DFT results

Formula; Case; Method; Remark; Result
unsupported (100) nanosheet comprising 6 cationic layers of orthorhombic Pca21-HfO2; c as the polar axis, uptake of 1 HCl per surface in a 25 Å² cell; r2SCAN+rVV10; not checked against measurements; "mean cation–O bond length for 4-coordinate O at the surface 2.17 angstrom; average Bader charge on surface O atoms bonded to 4 cations -1.33 e; mean d(M–OH) for surface OH bonded to 2 cations 2.11 angstrom; average net charge from Bader analysis of surface OH attached to 2 metal centers -0.67 e"
substrate-free Hf0.5Zr0.5O2 film 5 cation layers thick, cut parallel to the (-111) plane of the monoclinic P21/c crystal; hafnium planes alternating with zirconium planes, each surface having 1 oxygen atom(s) per 44 Å² cell replaced with 2 fluorine atoms apiece; r2SCAN+rVV10; not checked against measurements; "average M–O_4c bond length at the higher-vacuum-level surface 2.18 angstrom; average Bader charge of 4-fold cation-coordinated oxygen at the higher-vacuum-level surface -1.34 e"